r2SCAN predicts that the 197Au nuclear gamma resonance (NGR) spectrum of orthorhombic intermetallic IrAu₂Zn₈ (Immm) has a quadrupole splitting ΔEQ of Au of 1.28 mm/s, an electric field gradient Vzz at Au of 11.8 ×10²¹ V/m² and an EFG asymmetry (Au) of 0.40.
r2SCAN predicts that orthorhombic intermetallic Y₃MgAg (Cmcm) has an EFG asymmetry (Mg) of 0.10, an electric field gradient Vzz at Ag of 0.07 ×10²¹ V/m² and an EFG asymmetry (Ag) of 0.66.
r²SCAN+rVV10 gives monoclinic intermetallic Ba₄AgAu (C2/c) a Drude plasma frequency of 1.68 eV, a Fermi-surface rms average of vF of 2.52 ×10⁵ m/s, a bulk resistivity × electron mean free path of 48.2 ×10⁻¹⁶ Ω m², a smallest principal plasma frequency of 1.53 eV, a plasma frequency along the direction where it is highest of 1.77 eV and a ρλ product along the best axis of 43.1 ×10⁻¹⁶ Ω m².
HSE06+SOC gives ScRhSi2 (Pnma) a thermoelectric power of the undoped crystal parallel to the c axis at room temperature of 3 μV/K, a thermoelectric power of the undoped crystal parallel to the c axis at 600 K of 4 μV/K and a thermoelectric power of the undoped crystal parallel to the c axis at 900 K of 3 μV/K.
r²SCAN+SOC gives tetragonal manganese cobalt tin boride (Mn₂Co₅SnB₂) (P4/mbm) an orbital contribution to the Mn magnetic moment with spins oriented along the c axis of 0.013 μB, an orbital contribution to the Sn magnetic moment with spins oriented along the c axis of 0.006 μB and a m_orb(Mn) for M ∥ a of 0.014 μB.
r²SCAN+rVV10 with HSE06 band edges predicts that substitutional Mn on the Si site in monoclinic SiS₂ (P2₁/c) (under the most favorable growth conditions for the defect) has a defect formation energy E^f for a mid-gap Fermi level of 1.22 eV.
r2SCAN predicts that monoclinic Y₄N₂S (C2/m) has an electric field gradient Vzz at N of 0.23 ×10²¹ V/m², an EFG asymmetry (N) of 0.76, a magnitude of CQ(N) of 0.113 MHz, a N NQR frequency ν_NQR (highest line) of 0.106 MHz and an EFG asymmetry (S) of 0.71.
r2SCAN predicts that the 193Ir nuclear gamma resonance (NGR) spectrum of orthorhombic intermetallic CaIrCu (Imma) has a quadrupole splitting ΔEQ of Ir of -3.14 mm/s, an electric field gradient Vzz at Ir of -20.4 ×10²¹ V/m² and an EFG asymmetry (Ir) of 0.04.